Calculated properties

Within r2SCAN+U shifted to the HSE06 gap, Co2MgSbO6 in R3 is found to have an index of refraction at 589 nm for light polarized perpendicular to the c-axis of 2.16 and a refractive index for 589 nm light polarised parallel to the c-axis of 2.09.